| Crystal | Symmetry | Method | Remark | Result |
|---|---|---|---|---|
| G-phase Nb6Ni16Si7 | - | r2SCAN | - | magnetization M 0.00 Bohr magnetons per atom |
| ScAg2 (110) | #139 | PET-MAD, on structures that it relaxed and DFT didn't | on (110), O next to Sc, H to Ag and Sc | dissociation barrier of adsorbed H2O (MLIP, on MLIP-relaxed structures) 0.58 eV; transition-state energy for H2O dissociation (MLIP energies and geometries) -0.52 eV; dissociative adsorption energy of H2O with fragments on neighboring sites, relaxed and evaluated with a machine-learned potential -1.76 eV |